Ni2STe (Cm) was studied in DFT-PBEsol, where its density of states within about 0.4 eV of the Fermi energy equals 0.711 states/eV per atom.
Within DFT-PBEsol, NiPd5Co10 (Pm) (+2% uniaxial strain along [001]) is found to have a density of states within about 0.4 eV of the Fermi energy of 0.976 states/eV per atom, a spin polarization around the Fermi energy of -67.72 %, a largest on-site spin moment of 1.877 Bohr magnetons, a strain energy per atom of 4.514 meV per atom and a uniaxial stress (tension positive) of 5.982 GPa.
Bi3Sn2Pd3Au7 (P3m1) was studied in DFT-PBE, where its density of states within about 0.4 eV of the Fermi energy equals 0.399 states/eV per atom.
Within r²SCAN+SOC, Ti2ZrWSi8 (Amm2) is found to have a density of states within about 0.4 eV of the Fermi energy of 0.379 states/eV per atom.
SiMoTa2O8 (P-4m2) was studied in DFT-PBEsol (remark: doubtful), where its density of states within about 0.4 eV of the Fermi energy equals 0.461 states/eV per atom and its spin polarization around the Fermi energy equals -2.54 %.
WSiC2 (P3m1) was studied in DFT-r2SCAN, where its density of states within about 0.4 eV of the Fermi energy equals 0.318 states/eV per atom.
TiCo6Pb3Si3 (P3m1) was studied in AM05, where its density of states within about 0.4 eV of the Fermi energy equals 1.021 states/eV per atom.
ZnCuO2 (P3m1) (+3.38% shear strain between [1-100] and [0001]) was studied in r²SCAN+D4, where its density of states within about 0.4 eV of the Fermi energy equals 0.683 states/eV per atom.
Within DFT (LDA), Sn2Si4C3Ge3 (P3m1) is found to have a density of states within about 0.4 eV of the Fermi energy of 0.200 states/eV per atom.
Within DFT-r2SCAN, ZrHf3N2 (Amm2) is found to have a density of states within about 0.4 eV of the Fermi energy of 0.397 states/eV per atom.
Within DFT-PBE, Nb8CN7 (P-3m1) (+4.5% shear strain between [1-100] and [0001]) is found to have a density of states within about 0.4 eV of the Fermi energy of 0.280 states/eV per atom, a strain energy per atom of 12.19 meV per atom and a shearing stress (τ) of 7.938 GPa.
AgCo (Pmmn) was studied in DFT-PBE, where its density of states within about 0.4 eV of the Fermi energy equals 1.049 states/eV per atom, its spin polarization around the Fermi energy equals -72.56 %, its largest on-site spin moment equals 1.795 Bohr magnetons and its energy per atom referenced to the P-6m2 atomic arrangement equals -29.44 meV per atom.
Within DFT (LDA), RuSrO3 (C2/m) is found to have a density of states within about 0.4 eV of the Fermi energy of 0.615 states/eV per atom.
ReTi3S8 (P-6m2) (at 0.5 GPa) was studied in WC, where its density of states within about 0.4 eV of the Fermi energy equals 0.416 states/eV per atom.
Pt10CaSr (P6/mmm) was studied in DFT-r2SCAN, where its density of states within about 0.4 eV of the Fermi energy equals 0.639 states/eV per atom.
Within revTPSS, Hg3Mg5 (P63/mcm) (+1.5% shear strain between [1-100] and [11-20]) (remark: doubtful) is found to have a density of states within about 0.4 eV of the Fermi energy of 0.312 states/eV per atom.
Within DFT-PBEsol, TiMo2Ni9 (R3m) (-0.5% uniaxial strain along [0001]) is found to have a density of states within about 0.4 eV of the Fermi energy of 0.888 states/eV per atom, a strain energy per atom of 0.333 meV per atom and a uniaxial stress (tension positive) of -1.736 GPa.
Within DFT-r2SCAN, AlB2P3 (P3m1) is found to have a density of states within about 0.4 eV of the Fermi energy of 0.145 states/eV per atom.
Pd2Se3S (Pc) (at 1 GPa) was studied in DFT-r2SCAN, where its density of states within about 0.4 eV of the Fermi energy equals 0.269 states/eV per atom.
NaGe5 (P-421m) (+2% uniaxial strain along [110]) was studied in DFT-PBEsol, where its density of states within about 0.4 eV of the Fermi energy equals 0.207 states/eV per atom and its uniaxial stress (tension positive) equals 2.447 GPa.
RuTiW2O8 (P2/m) was studied in DFT (LDA), where its density of states within about 0.4 eV of the Fermi energy equals 0.458 states/eV per atom.
Within PBE+D3(BJ), ReVMo2S8 (Pmm2) is found to have a density of states within about 0.4 eV of the Fermi energy of 0.411 states/eV per atom.
Within SCAN, Au3InO2 (Pmma) (+2.25% uniaxial strain along [001]) is found to have a density of states within about 0.4 eV of the Fermi energy of 0.168 states/eV per atom.
SnMn3As (R-3m) was studied in DFT-PBE (remark: not the ground state), where its density of states within about 0.4 eV of the Fermi energy equals 0.761 states/eV per atom and its largest on-site spin moment equals 2.617 Bohr magnetons.